First-principles data

We ran ωB97M-V/C-PCM//B3LYP-D4 on the aqueous cleavage of the Si-Cl bond of Si(OSiH3)(OH)2-Cl (a cluster model of SiO2 with leftover Cl) by acid hydrolysis with H3O⁺ (3 further explicit waters, etchant at 1 mol/L, associative path) (remark: this method missed its lab check; the change with temperature is unreliable; probably too high, as the hydronium must stay beside the bond) and found that its log10 of the Eyring rate per bond in s⁻¹ (80 °C, 1 mol/L of etchant) is 0.6 and its log10 of the Eyring rate per bond in s⁻¹ (160 °C, 1 mol/L of etchant) is 1.0.

We ran ωB97M(2)//PBE0-D3(BJ) on the gas-phase reaction MoF3(OH)2 → MoF2(OH)2 + F and found that its bond dissociation enthalpy at 298 K is 433.7 kJ/mol.

When oxygen vacancy in amorphous In–Ga–Zn–O (In:Ga:Zn = 1:4:1) (174-atom sample no. 7, Fermi level at the conduction band minimum, against ½O2) is calculated with r2SCAN (remark: a learned potential made the glass; not checked against measurements), the formation energy at the most stable site (charge +2) is 2.69 eV and the formation energy at the most stable site (charge 0) is 2.99 eV.

We ran transition-state theory on ωB97M-V//r2SCAN+rVV10 on the reaction O-GaMe2* → O-Ga(CH2)* + CH4 (hydrogen transfer between ligands; following O-H* + GaMe3 → O-GaMe2* + CH4; the grafted Ga is bonded to one O and one OH of the surface) on hydroxylated (101) surface of α-cristobalite SiO2, 4.9 OH nm⁻², all single silanols (1.63 nm² cell) (remark: not checked against measurements; a lower path may exist) and found that its log10 of the rate constant of crossing the barrier in s⁻¹ (100 °C) is -38.5, its log10 of the rate constant of crossing the barrier in s⁻¹ (200 °C) is -27.5, its log10 of the rate constant of crossing the barrier in s⁻¹ (300 °C) is -20.3 and its log10 of the rate constant of crossing the barrier in s⁻¹ (400 °C) is -15.3.

When HfCl4 adsorbed on a full inhibitor layer of pyridine (bound by pyridine → C5H4N* + H*; 3.8 per nm²) on pristine C54-TiSi2(001) (1.57 nm² cell) is calculated with rev-vdW-DF2//r2SCAN+rVV10 (remark: not checked against measurements; the slab has a lower form), the molecular adsorption energy (negative if bound) is -0.53 eV.

We ran PBEsol on a perovskite cell of 4 SrTiO3 units with 3 of its strontium atoms replaced by barium (lowest arrangement found, (110) film at +2% biaxial strain, space group Pm, pseudocubic axes a ≤ b) (remark: the same calculation in PBEsol on the r2SCAN+rVV10 structure missed its lab check; for one orientation of the dopants) and found that its optical permittivity along a is 5.83, its optical permittivity along b is 5.83 and its optical permittivity along c is 5.61.

We ran r2SCAN+rVV10 on planar-constrained hexagonal h-Al0.67Sc0.33N with 12.5% of the cations replaced by Gd (stress-free, one quasi-random Al26Sc16Gd6N48 cell) (remark: not checked against measurements) and found that its lattice constant a is 3.517 Å and its lattice constant c is 4.452 Å.

When w-AlN:Sc with Sc at 41.7% of cation sites, filling adjacent (0001) cation layers successively (stress-free, Al28Sc20N48 cell, single domain) is calculated with HSE06, the piezoelectric constant d33 is 12.8 pm/V, the piezoelectric constant d31 is -5.2 pm/V, the piezoelectric constant d15 is -4.2 pm/V and the piezoelectric constant d33,f of a clamped film (along c) is 7.20 pm/V.

When Ti on Sn's site in rutile SnO2 (P42/mnm) (neutral, 1e20 defects/cm³, averaged over directions) is calculated with PBEsol (partly with r2SCAN force constants) + T-matrix and Boltzmann transport (remark: the same calculation in r2SCAN missed its lab check), the lattice thermal conductivity at 200 K is 54.5 W/(m K), the lattice thermal conductivity at 400 K is 24.9 W/(m K) and the lattice thermal conductivity at 600 K is 16.0 W/(m K).

We ran optB88-vdW on rev-vdW-DF2 geometries on an ordered monolayer of the alcohol C4H10O (R-OH → RO* + ½ H2, R = butyl) on (110) face of bare tungsten (3.54 molecules per nm², 1 per cell) (remark: this kind of calculation missed its lab check; such changes were mostly too negative; noisy by about 0.05 eV) and found that its change in work function on coating is -1.98 eV.

When a surface Si atom (bonded to 3 Si, and to Al of the adsorbate; level with the adsorbate-free surface's top heavy atom) beside the adsorbed product of the step Si-H* + AlCl3 → Si-AlCl2* + HCl on silicon (100) surface in the 2×1 reconstruction with one hydrogen atom bonded to each dimer atom (coverage 0.85 per nm²) is calculated with r2SCAN on r2SCAN+rVV10 geometries (remark: the product may have lower forms), the Bader charge of Si (ground state) is -0.53 e and the Bader charge of Si (with the core hole, counting its charge) is -1.62 e.

When a vacancy of Ge next to interstitial H in rutile GeO2 (P42/mnm) (charge -2, spin 1/2, about Cs symmetry, nucleus: Ge with 6 O at 1.77 to 1.96 Å, 4.34 Å from the atom with the most spin) is calculated with HSE06 (remark: the isotropic part lacks core polarization), the principal ⁷³Ge hyperfine value (smallest in size) is 1.12 MHz, the principal ⁷³Ge hyperfine value (middle in size) is 1.13 MHz and the principal ⁷³Ge hyperfine value (largest in size) is 1.15 MHz.

We ran r2SCAN+rVV10 on rescaled rev-vdW-DF2 geometries on one In atom filling a single Mo vacancy 2.4 Å beneath the Si-terminated (110) facet of Mo3Si (remark: the same calculation in rev-vdW-DF2 missed its lab check on pure metals) and found that its substitution energy (In taken from gaseous InH3 minus 3/2 H2, Mo returned to solid Mo) is 0.72 eV and its segregation energy (from the like site 4.1 Å deep, negative if this site is favored) is -0.10 eV.

When self-trapped holes (a peroxide at charge +2) in amorphous In-Ga-Zn oxide (In:Ga:Zn = 10:1:1) (on atoms within a few Å of an O site at the top of the valence band, originally bonded to Zn at 1.99 Å, In at 2.00 Å, In at 2.05 Å) is calculated with DD-PBE0 (remark: a learned potential made the glass; not checked against measurements, and a related check on crystals missed; a single hole may be bound too weakly; one site in one model; includes a lasting rearrangement of the glass; a lower form of another sort isn't counted), the transition level below conduction band (+2/+1) is 1.20 eV and the transition level above valence band (+2/+1) is 1.60 eV.

We ran r2SCAN on a Si vacancy near the SiO2/4H-SiC interface, with SiO2 on both polar faces (0.7 Å into the 4H-SiC from interface 1, the Si face, (0001), of 4H-SiC against SiO2, at a site bonded to 3 C + 1 O, Fermi level at the VBM of 4H-SiC, against Si) (remark: one site in one model; the defect moves or rebonds away from this site; includes a wider rearrangement of the stack; not checked against measurements) and found that its formation energy (charge +2) is 4.69 eV, its formation energy (charge +1) is 5.31 eV and its formation energy (charge 0) is 7.16 eV.

When the reaction O-H* + O-Hf(C5H5)(NMe2)2* → (O)2Hf(C5H5)(NMe2)* + HNMe2 (later ligand exchange; following O-H* + HfCp(NMe2)3 → O-Hf(C5H5)(NMe2)2* + HNMe2; the grafted Hf is bonded to one O and one OH of the surface) on amorphous HfO2 with 6.7 OH per nm² (1.19 nm² cell) is calculated with ωB97M-V//r2SCAN+rVV10 (remark: not checked against measurements; includes a rearrangement after desorption; one patch of a glass that a learned potential made), the desorption energy of the gaseous product is -0.27 eV.